compound	system	method	result
the third transition state in the aqueous cleavage of the Si-Ge bond of Si(OH)3-Ge(GeH3)3 (a cluster model of SiGe) by HF	3 further explicit waters, etchant at 1 mol/L, associative path; at this point: H transfer	B3LYP-D4/C-PCM	Si(central)–Ge(leaving) bond length 4.499 Å; imaginary frequency (absolute value) 1377 cm^-1
the second intermediate in the aqueous oxidation of the Si-Ge bond of SiH(OH)2-GeH3 (a cluster model of SiGe) by H2O2 with HCl	3 further explicit waters, etchant at 1 mol/L, its parts already together, multistep oxidation; at this point: adduct	B3LYP-D4/C-PCM	Si(central)–Ge(leaving) bond length 2.401 Å
the first intermediate in the aqueous cleavage of the Si-Ge bond of Si(OH)F2-GeH3 (a cluster model of SiGe) by F⁻	3 further explicit waters, etchant at 1 mol/L, associative path; at this point: adduct	B3LYP-D4/C-PCM	Si(central)–Ge(leaving) bond length 2.393 Å
first transition state in the aqueous cleavage of the Si-Ge bond of SiH2-Ge on an edge of a ten-atom cage cut from silicon and capped with H, as on a (100) face, with Si elsewhere (a cluster model of SiGe) by OH⁻	3 further explicit waters, etchant at 1 mol/L, direct path with no adduct; at this point: Si-O forms, Si-Ge breaks and H transfer	B3LYP-D4/C-PCM	Si(central)–Ge(leaving) bond length 2.497 Å; imaginary frequency (absolute value) 366 cm^-1; internuclear distance of the nascent Si–O bond 2.177 Å; angle between the forming bond and the leaving-group bond 172 deg
first transition state in the aqueous oxidation of the Si-Ge bond of Si(GeH3)(OH)F-GeH3 (a cluster model of SiGe) by H2O2	3 further explicit waters, etchant at 1 mol/L, multistep oxidation; at this point: Si-O forms and H transfer	B3LYP-D4/C-PCM	Si(central)–Ge(leaving) bond length 2.406 Å; imaginary frequency (absolute value) 505 cm^-1; internuclear distance of the nascent Si–O bond 1.993 Å; angle between the forming bond and the leaving-group bond 86 deg
the third transition state in the aqueous cleavage of the Si-Ge bond of SiF3-Ge(GeH3)3 (a cluster model of SiGe) by OH⁻	3 further explicit waters, etchant at 1 mol/L, associative path; at this point: Si-O forms	B3LYP-D4/C-PCM	Si(central)–Ge(leaving) bond length 4.409 Å; imaginary frequency (absolute value) 30 cm^-1; internuclear distance of the nascent Si–O bond 2.950 Å; angle between the forming bond and the leaving-group bond 88 deg
the first intermediate in the aqueous cleavage of the Si-Ge bond of SiH2-Ge on an edge of a ten-atom cage cut from silicon and capped with H, as on a (100) face, with Si elsewhere (a cluster model of SiGe) by HF2⁻	3 further explicit waters, etchant at 1 mol/L, associative path; at this point: adduct	B3LYP-D4/C-PCM	Si(central)–Ge(leaving) bond length 2.550 Å; interatomic distance between Si and F in the new bond 1.898 Å; angle between the newly formed bond and the leaving-group bond 173 deg
first transition state for cleavage of the Si–Ge bond in the SiGe cluster model Si(GeH3)(OH)2-GeH3 by OH⁻ in aqueous solution	6 further explicit waters, etchant at 1 mol/L, associative path; at this point: Si-O forms and H transfer	B3LYP-D4/C-PCM	Si(central)–Ge(leaving) bond length 2.393 Å; imaginary frequency (absolute value) 298 cm^-1; internuclear distance of the nascent Si–O bond 2.743 Å; angle between the forming bond and the leaving-group bond 74 deg
the first transition state in the aqueous cleavage of the Si-Ge bond of SiH(GeH3)2-GeH3 (a cluster model of SiGe) by water (helped by NH3)	3 further explicit waters, etchant at 1 mol/L, direct path with no adduct; at this point: Si-O forms, Si-Ge breaks and H transfer	B3LYP-D4/C-PCM	Si(central)–Ge(leaving) bond length 2.566 Å; imaginary frequency (absolute value) 745 cm^-1; internuclear distance of the nascent Si–O bond 1.969 Å; angle between the forming bond and the leaving-group bond 174 deg
Si(OH)F2-GeH3 cluster model of SiGe at the second transition state of silicon–germanium bond scission by OH⁻ in aqueous medium	3 further explicit waters, etchant at 1 mol/L, associative path; at this point: Si-Ge breaks	B3LYP-D4/C-PCM	Si(central)–Ge(leaving) bond length 3.123 Å; imaginary frequency (absolute value) 116 cm^-1